{"compound": "amorphous In-Ga-Zn oxide (In:Ga:Zn = 5:1:3)", "system": "O atom (neighbours Ga at 1.84 Å (which has 4 O), In at 2.18 Å (6 O), In at 2.20 Å (6 O), Zn at 2.21 Å (4 O)), defect-free, quenched sample 1", "method": "r2SCAN ΔSCF", "remark": "not checked against measurements; a learned potential made the glass", "oxygen 1s core-level binding energy minus its mean value in the film without defects [eV]": 0.60}
{"compound": "amorphous hydrogenated carbon (a-C:H) containing 36 at.% hydrogen (C96H54 model)", "system": "reaction C=C + H2O → C(OH)-CH of one molecule with one C=C bond, at one 1.34 Å bond picked as typical, with the attacked C bonded to 1 H and 2 C, and the double bond's other C to 1 H and 2 C at angles of 119° and 121° to the bond, in the product", "method": "r2SCAN+rVV10", "remark": "the glass is a bond-switching model", "q_Bader(attacked C) [e]": 0.53, "Bader charge of the double bond's other C [e]": 0.04, "Bader charge on the O atom of the molecule [e]": -1.17, "QTAIM charge of the transferred H atom [e]": 0.01}
{"compound": "non-resonant production of the fragment ion pair Mg⁺ + OAc⁻ by electron impact on gaseous Mg(OAc)", "method": "PBE0-D3(BJ)//ωB97X-D3(BJ)", "remark": "not checked against measurements", "Eth (thermochemical, 0 K) [eV]": 8.07}
{"compound": "gadolinium-doped Hf0.5Zr0.5O2 in the polar Pca2_1 phase, Gd on 6.25% of cation sites with compensating V_O on 1.56% of O sites", "system": "(001) film at -3% biaxial strain, one quasi-random Hf15Zr15Gd2O63 cell, uniform polarization reversal through the tetragonal structure", "method": "r2SCAN+rVV10", "remark": "4f levels left out", "volume per cation site (TS) [Å3]": 32.54, "computed band gap (at the transition state) [eV]": 3.95}
{"compound": "SiI* → I* + Si* on the Si-terminated (111) surface of NiSi2", "method": "optB88-vdW//rev-vdW-DF2", "remark": "the same calculation in rev-vdW-DF2 missed its lab check; the saddle is mainly another motion than the bond's breaking", "forward activation barrier from the adsorbed reactant [eV]": 0.30}
{"compound": "OH-terminated amorphous SiO2 (4.1 OH nm⁻²)", "system": "band of the Si-O stretch of OH bonded to Si (mixed with the motion of the slab's own bonds; the lower in wavenumber of 2 such; one mode per cell) at the reacting site before the step O-H* + Si(nPr)Cl3 → O-Si(nPr)Cl2* + HCl, 1.5 nm² cell", "method": "r2SCAN+rVV10", "remark": "one small patch, and a learned potential made the glass", "average bond length for the stretching mode [Å]": 1.633, "longitudinal Cartesian force constant between the bonded atoms [eV/Å²]": 25.9}
{"compound": "GaAs:Si (F-43m, N_Si = 3.4×10²⁰ cm⁻³, 1.56% of Ga sites)", "system": "periodic array of neutral dopants, at the undoped r2SCAN lattice, no spin-orbit coupling", "method": "TASK on r2SCAN geometries", "remark": "the same calculation in HSE06 missed its lab check", "computed change in Eg on adding as many electrons to the undoped host in jellium [eV]": -0.006}
{"compound": "W on Mo's site beside O on S's site in free-standing monolayer 2H-MoS2", "method": "HSE06 hybrid DFT", "remark": "not checked against measurements", "formation energy when neutral (from bcc W, O2 gas, bcc Mo and α-S) [eV]": -0.93}
{"compound": "the reaction SiH2N(C(CH3)(NCH3))(CH3)* → Me-amd* + SiH2* on Ir(111)", "system": "Me-amd: N,N'-dimethylacetamidinate", "method": "RPBE//rev-vdW-DF2", "remark": "not checked against measurements", "reaction energy with each species adsorbed separately [eV]": -0.66}
{"compound": "regular silicon-oxygen bond near the interface of amorphous HfO2 on amorphous SiO2", "system": "1.3 Å into the amorphous SiO2 from interface 1, total charge 0, reaction: Si-O + H2 → Si-H + H-O", "method": "r2SCAN+rVV10 + transition-state theory with a kT/h prefactor", "remark": "one path at one site in one model; the products have a lower arrangement; not checked against measurements", "decadic logarithm of the ZPVE-corrected rate constant of the reverse reaction in s⁻¹ at 125 °C": 2.9, "decadic logarithm of the ZPVE-corrected rate constant of the reverse reaction in s⁻¹ at 400 °C": 7.2}
{"compound": "amorphous gallium zinc oxide with an atomic Ga:Zn ratio of 1:2", "system": "Zn atom (neighbours O at 1.91, 1.91 and 2.02 Å; H at 1.71 Å; nearest metal Zn at 2.83 Å; 1.71 Å from the defect) at interstitial H (charge -1; as H on metal; nearest metals Zn at 1.7 Å, Zn at 1.7 Å, Zn at 2.8 Å, Ga at 2.8 Å and Zn at 3.1 Å)", "method": "LAK ΔSCF on r2SCAN geometries", "remark": "not checked against measurements; a learned potential made the glass; usually not the lowest form at this charge; without the cell's charged background, about 0.2 eV higher per unit of positive charge", "zinc 2p core-level binding energy minus its mean value in the film without defects [eV]": -0.26}
{"compound": "bare GaN (10-10) substrate", "system": "surface Ga atom (bonded to 3 N, and to O of the adsorbate; 0.1 Å above the adsorbate-free surface's top heavy atom) beside reacted MeOH (split into CH3O (on Ga) and H (on N)), coverage 1.01 per nm²", "method": "HSE06 ΔSCF on r2SCAN+rVV10 geometries", "remark": "its lab check passed, but had no case like this; other products may be lower", "Ga 2p3/2 binding energy shift relative to the substrate peak [eV]": 0.18}
{"compound": "O vacancy near the interface of SiO2 on polar 4H-SiC surfaces", "system": "1.7 Å into the amorphous SiO2 from interface 2, the C face, (000-1), of 4H-SiC against SiO2, at a site bonded to 2 Si", "method": "HSE06 hybrid DFT", "remark": "one site in one model; one charge is only metastable; this method missed its lab check", "vertical -2-to--1 level measured from the valence band maximum of 4H-SiC [eV]": 2.30, "E_relax after vertical transition (-2 → -1) [eV]": 1.09, "configuration coordinate displacement ΔQ for the -1/-2 transition [amu^½ Å]": 2.8}
{"compound": "antimonselite (diantimony triselenide)", "system": "Zn_Sb, on the 4c site with 6 Se neighbours at a mean 2.95 Å", "method": "HSE06 hybrid DFT", "remark": "not checked against measurements", "most positive thermodynamically stable charge state [e]": 1, "lowest thermodynamically stable charge state [e]": -1}
{"compound": "amorphous InGaZnO4 (cooled at 270 K/ps)", "system": "O atom (bonded to 2 In and 2 Zn; 3.19 Å from the defect) at interstitial H (charge -1; as a hydroxyl; nearest metals Zn at 2.5 Å, Ga at 2.8 Å, In at 2.9 Å, Zn at 3.0 Å and Ga at 3.1 Å)", "method": "r2SCAN meta-GGA", "remark": "not checked against measurements; a learned potential made the glass; metals trap two of the electrons, and in HSE06 such forms are almost never as stable as charge +1; includes a lasting rearrangement of the glass; without the cell's charged background, about 0.2 eV higher per unit of positive charge; with the core hole its sign may differ", "initial-state O 1s core-level binding energy shift relative to the O average in the defect-free film [eV]": -0.40, "initial-state O 1s core-level shift (CLS) from the same atom's binding energy in the pristine structure [eV]": 0.28}
{"compound": "Si(100)-(2×1), with one H on each dimer atom", "system": "etch step (*Si)2(*SiH)SiCl + Cl2(g) → (*Si)2SiCl2 + *SiHCl (Cl2 breaking the Si-Si dimer bond), 1.18 nm² cell", "method": "HSE06-D3(BJ)//r2SCAN+rVV10", "remark": "r2SCAN+rVV10 missed its lab check on barriers; a lower path may exist", "activation barrier relative to the adsorbed state [eV]": 0.58, "saddle-point energy relative to the separated reactants [eV]": 0.28, "activation energy of the reverse reaction [eV]": 3.69, "overall barrier (largest rise from any state to a later one) [eV]": 0.58}
{"compound": "reaction MoO(acac)2* → Mo(acac)2* + O* on Mo(321)", "system": "acac: acetylacetonate", "method": "harmonic transition-state theory on rev-vdW-DF2", "remark": "this method missed its lab check on barriers", "log10(kf/s⁻¹) at 200 °C": 8.2, "log10(kf/s⁻¹) at 300 °C": 9.1, "log10(kf/s⁻¹) at 400 °C": 9.7, "log10 of the reverse rate constant in s⁻¹ at 300 °C, per site at unit coverages": 7.2}
{"compound": "gaseous Ru(tBu-amd)2(CO)2", "system": "tBu-amd: N,N'-di-tert-butylacetamidinato", "method": "PBE0-D3(BJ)", "shortest centre–ligand Ru–N bond length [Å]": 2.116, "longest Ru-N bond length, centre to ligand [Å]": 2.152, "d_Ru-C (central atom-ligand bond) [Å]": 1.851, "central Ru atomic charge from intrinsic atomic orbitals [e]": 0.79, "q(Ru) of the central atom from Bader analysis [e]": 1.21}
{"compound": "the reaction Rh(Cp)* → Rh* + (Cp)* on Rh(211)", "method": "optB88-vdW//rev-vdW-DF2", "remark": "the same calculation in rev-vdW-DF2 missed its lab check", "forward activation barrier from the adsorbed reactant [eV]": 0.43}
{"compound": "monoclinic zirconium(IV) oxide", "system": "F_O, on the 4e site with 3 Zr + 1 O neighbours at a mean 2.21 Å", "method": "HSE06 hybrid DFT", "d_min(F–Zr), q = +1 [Å]": 2.17, "magnitude of the F displacement from its lattice site for defect charge +1 [Å]": 0.07}
{"compound": "N adatom on clean TiN(100)", "system": "coverage 0.86 per nm²", "method": "rev-vdW-DF2", "remark": "the same calculation in r2SCAN+rVV10 missed its lab check; a bond of the surface opens", "E_slab+ads − E_slab − E_ads,free [eV]": -4.15, "energy of adsorption from half an isolated N2 molecule [eV]": 1.01}
{"compound": "clean p(2×2)-reconstructed Ge(100) surface with asymmetric dimers compared with amorphous SiO2 bearing 4.1 OH groups per nm²", "system": "initial uptake of SiCl4 with no inhibitor, precursor at 10 Pa", "method": "transition-state theory on rev-vdW-DF2//r2SCAN+rVV10 (no better than guessing on published processes)", "remark": "this method missed its lab check on sticking probabilities; first steps on ideal surfaces, not a film's selectivity; one patch of a glass that a learned potential made; the limits are for a further step that takes 1 s or no time; the reference surface relaxed to a lower form; the slab has a lower form; this approach missed its lab check on selectivity; uptake on bare Ge may be too low", "lower bound on log10 of the ratio of the uptake rate on bare Ge to that on SiO2 at 400 °C": 3.6, "lower bound on log10 of the ratio of the uptake rate on bare Ge to that on SiO2 at 500 °C": 1.7, "lower bound on log10 of the ratio of the uptake rate on bare Ge to that on SiO2 at 600 °C": 0.3, "upper-bound log10 relative uptake rate on clean, unpassivated Ge with respect to SiO2 at 400 °C": 5.2, "upper-bound log10 relative uptake rate on clean, unpassivated Ge with respect to SiO2 at 500 °C": 4.8, "upper-bound log10 relative uptake rate on clean, unpassivated Ge with respect to SiO2 at 600 °C": 4.5}
{"compound": "amorphous multicomponent oxide with In, Ga and Zn cations in a mole ratio of 1:4:1", "system": "O atom (bonded to 3 Ga; 3.01 Å from the defect) at interstitial H (charge +1; as a hydroxyl; nearest metals Ga at 2.5 Å, Zn at 2.5 Å, In at 3.0 Å, Ga at 3.4 Å and In at 3.4 Å)", "method": "r2SCAN meta-GGA", "remark": "not checked against measurements; a learned potential made the glass; without the cell's charged background, about 0.2 eV higher per unit of positive charge; with the core hole its sign may differ", "initial-state O 1s core-level binding energy shift relative to the O average in the defect-free film [eV]": 0.05, "initial-state O 1s core-level shift (CLS) from the same atom's binding energy in the pristine structure [eV]": 0.35}
{"compound": "SiF2Cl + H⁻ channel of DEA to gaseous SiHF2Cl", "method": "B2GP-PLYP-D3(BJ)//ωB97X-D3(BJ)", "remark": "not checked against measurements", "Eth (thermochemical, 0 K) [eV]": 3.54}
{"compound": "CCCCC adsorbed on Si-terminated CoSi2(111)", "method": "rev-vdW-DF2", "remark": "the surface itself rearranges", "shortest C–Si bond length between adsorbate and surface [Å]": 1.81, "shortest C–Co bond length between adsorbate and surface [Å]": 1.92, "r_max(C–C), adsorbate-internal bonds [Å]": 1.49}
{"compound": "wurtzite GaN with B on 20.8% of the cation sites", "system": "stress-free, one quasi-random Ga38B10N48 cell", "method": "r2SCAN+rVV10", "remark": "not checked against measurements", "unit-cell dimension a [Å]": 3.041, "lattice constant c [Å]": 5.027}
{"compound": "SnCl⁻ formation by electron attachment to gas-phase SnCl2 with loss of a neutral chlorine atom", "method": "B2GP-PLYP-D3(BJ)//ωB97X-D3(BJ)", "remark": "not checked against measurements", "Eth (thermochemical, 0 K) [eV]": 2.60}
{"compound": "amorphous multicomponent oxide with In, Ga and Zn cations in a mole ratio of 3:1:2", "system": "In atom (bonded to 6 O; 2.68 Å from the defect) at interstitial H (charge +1; as a hydroxyl; nearest metals Zn at 2.4 Å, In at 2.5 Å, In at 2.7 Å, Ga at 3.0 Å and In at 3.0 Å)", "method": "LAK on r2SCAN geometries", "remark": "such values missed their lab check, which had only other elements; a learned potential made the glass", "C_Q(¹¹⁵In) [MHz]": 209}
{"compound": "amorphous Si3N4 with 4.3 NH2 and 4.3 NH per nm²", "system": "reaction N-H* + MoCl5 → N-MoCl4* + HCl at a full inhibitor layer of butylamine (bound by BuNH2 → C4H11N*; 1.7 per nm²), less one molecule per cell,, 1.16 nm² cell, gas at 10 Pa", "method": "transition-state theory on r2SCAN+rVV10", "remark": "not checked against measurements; its edge-sharing tetrahedra may be unusually reactive; one patch of a glass that a learned potential made; the separated products may be too high; the slab has a lower form; with estimated vibrations", "Arrhenius desorption energy E_des of the gaseous product, T = 400 °C [eV]": 0.84, "lg(A/s⁻¹), desorption of the gaseous product, T = 400 °C": 16.0, "log10 of the rate coefficient for desorption of the gaseous product in s⁻¹ at 400 °C": 9.7}
{"compound": "As on Ga's site near the interface of Al2O3 on As-terminated In0.5Ga0.5As(001)", "system": "2.2 Å into the In0.5Ga0.5As from interface 2, the lower As-terminated (001) face of In0.5Ga0.5As against Al2O3, at a site bonded to 4 As", "method": "HSE06 hybrid DFT", "remark": "one site in one model; this method missed its lab check", "(+1/0) charge transition level above the VBM of In0.5Ga0.5As [eV]": 0.29, "EC − Et (+1/0, In0.5Ga0.5As) [eV]": 0.23, "ε(+1/0) − E_VBM, a-Al2O3 [eV]": 3.87, "thermodynamic transition level (+1/0), energy below the conduction band minimum of amorphous Al2O3 [eV]": 1.57}
{"compound": "GeSi3", "space_group": "P-4m2", "system": "Mg_Ge, an ordered alloy", "method": "DD-RSH-CAM", "d_min(Mg–Si), q = 0 [Å]": 2.49, "magnitude of the Mg displacement from its lattice site for defect charge 0 [Å]": 0.04}
{"compound": "C6H6(ads) on RuSi(110) (CsCl structure type), mixed Ru–Si termination", "system": "0.97 nm² cell", "method": "optB88-vdW//rev-vdW-DF2", "remark": "not checked against measurements", "adsorption energy per adsorbate averaged over the adlayer, 1.0 per square nanometre, negative if bound [eV]": -0.64, "adsorption energy per adsorbate averaged over the adlayer, 2.1 per square nanometre, negative if bound [eV]": -0.51}